Computed values

We ran hybrid DFT (HSE06) on Rb2MgGeTe4 [I-42m] (-0.8% biaxial strain in the (100) plane) and found that its calculated band gap is 1.61 eV.
We ran hybrid DFT (HSE06) on MgYSiGe2 [P3m1] (lattice parameters set to MgYGaGe2 values) and found that its calculated band gap is 0.00 eV.
We ran WC on Co2HfV [P4/mmm] and found that its calculated band gap is 0.00 eV.
We ran vdW-DF3-opt2 on Al6As5Sb [P3m1] (-1.5% biaxial strain in the (0001) plane) and found that its calculated band gap is 0.36 eV.
When NaScBi2O6 [R3] (-3% biaxial strain in the (0001) plane) is calculated with hybrid DFT (HSE06), the calculated band gap is 2.02 eV.
When AgLaZnIn2 [I-4m2] is calculated with hybrid DFT (HSE06), the calculated band gap is 0.00 eV.
When WRuIr2 [I-4m2] (lattice parameters set to WRuNi2 values) is calculated with DFT-PBEsol, the calculated band gap is 0.00 eV.
When Hf2MnRh [P4/mmm] (+1.6% uniaxial strain along [110]) is calculated with hybrid DFT (HSE06), the calculated band gap is 0.00 eV.
When CdSnSiO5 [C2/c] (-2.4% uniaxial strain along [001]) is calculated with HSEsol, the calculated band gap is 4.14 eV.
We ran WC on V3Mo2 [R-3m] (-2.25% uniaxial strain along [0001]) and found that its calculated band gap is 0.00 eV.
We ran hybrid DFT (HSE06) on Ti3SnO8 [C222] and found that its calculated band gap is 4.05 eV.
We ran r2SCAN+D3(BJ)-ATM on FrRb2TaO4 [I-42m] ((001) in-plane biaxial strain of -2%) and found that its calculated band gap is 4.02 eV.
We ran TASK on K6B2AsP3 [P1] and found that its calculated band gap is 3.10 eV.
We ran DFT-PBEsol on K2YO6I [Fm-3m] ((001) in-plane biaxial strain of +2%) and found that its calculated band gap is 1.95 eV.
We ran DFT-PBEsol on CrAs2 [C2/m] (+4.5% [001] uniaxial strain) and found that its calculated band gap is 0.00 eV.
When Sc3As2 [R-3m] is calculated with HSE12s, the calculated band gap is 0.00 eV.
We ran DFT (LDA) on Ag2CuMg [Pmm2] and found that its calculated band gap is 0.00 eV.
We ran hybrid DFT (HSE06) on ScInO3 [Pmn2_1] and found that its calculated band gap is 3.79 eV.
We ran hybrid DFT (HSE06) on IrPd5As [P4/mmm] and found that its calculated band gap is 0.00 eV.
When Ge2STe [R-3m] is calculated with evGW@r2SCAN (remark: doubtful), the calculated band gap is 0.20 eV.
We ran DFT (r2SCAN) on wurtzite AlN [P6_3mc] and found that its calculated band gap is 4.94 eV. Measurements on it find a band gap of 6.2 eV (2H, 300 K).
When BiNbO4 [C2] (lattice parameters set to BiVO4 values) is calculated with optB88-vdW, the calculated band gap is 3.22 eV. When unstrained BiNbO4 (phase not stated) is measured, the band gap is 2.6 eV.
We ran hybrid DFT (HSE06) on Cs2GeF2Cl4 [I4/mmm] (at p = 3 GPa) and found that its calculated band gap is 4.17 eV.
We ran EV93 on Al6N5P [P31m] ((0001) in-plane biaxial strain of -2.4%) and found that its calculated band gap is 3.64 eV.